First-principles data

- monoclinic zirconium oxide, Sr–Si defect pair (Sr_Zr–Si_Zr): HSE06 (remark: some electrons of Si_Zr(-2) may be the host's own; a level of Si_Zr–Sr_Zr may be missing) binding energy (energy released on pairing) for E_F at the CBM -0.06 eV
- α-quartz GeO2 (P3121), P on Ge's site next to interstitial H: HSE06 (remark: the host may rearrange around P_Ge–H_i(0); the host may rearrange around P_Ge(-1); the host may rearrange around H_i(-1)) binding energy (energy released on pairing) for E_F at the CBM 0.63 eV
- cubic diamond (carbon), Ge–As defect pair (Ge_C–As_C): HSE06 (remark: As_C–Ge_C(-1) is lower with its parts further apart) binding energy (energy released on pairing) for As_C[0] + Ge_C[0] + e⁻ → (As_C-Ge_C)[−] -1.65 eV
- rhombohedral lanthanum aluminum oxide (R3̄c), vacancy–Sr defect pair (V_Al–Sr_La): HSE06 (remark: the host may rearrange around Sr_La–v_Al(+1); a lower state of Sr_La–v_Al(+1) may be missing; the host may rearrange around v_Al(+2); a lower state of v_Al(+2) may be missing; a level of Sr_La–v_Al may be missing) binding energy (energy released on pairing) for E_F at the VBM 0.83 eV
- monoclinic hafnium dioxide (P2₁/c), O–Nb defect pair (Oᵢ–Nb_Hf): HSE06 binding energy (energy released on pairing) for E_F at midgap 0.67 eV, binding energy (energy released on pairing) for neutral pair from neutral constituents 1.20 eV
- alpha-aluminium oxide, Hf–Cl defect pair (Hf_Al–Cl_O): r2SCAN (remark: the host may rearrange around Cl_O–Hf_Al(-3); some electrons of Cl_O–Hf_Al(-3) may be the host's own; a lower state of Cl_O–Hf_Al(-3) may be missing; the host may rearrange around Cl_O(-1); some electrons of Hf_Al(-2) may be the host's own) binding energy (energy released on pairing) for Cl_O[−] + Hf_Al[2−] → (Cl_O-Hf_Al)[3−] 1.79 eV
- cubic boron arsenide, C–Be defect pair (C_As–Be_B): HSE06 binding energy (energy released on pairing) for E_F at midgap -0.13 eV, binding energy (energy released on pairing) for E_F at the CBM -0.13 eV
- beta-Ga2O3 (C2/m), Zr on Ga's site next to a vacancy of O: HSE06 (remark: Zr_Ga–v_O(+3) is lower with its parts further apart) binding energy (energy released on pairing) for Fermi level at the host's own trapped hole's level -1.05 eV, binding energy (energy released on pairing) for E_F at midgap -1.05 eV